Computed values

Crystal & Space group & Theory & Log moment slope with log volume & Hydrostatic bulk modulus [GPa] \\
\hline
Ba₂Mg₄Zn₃Ga intermetallic & P4̄m2, tetragonal & r²SCAN & -0.85 & 33.7 \\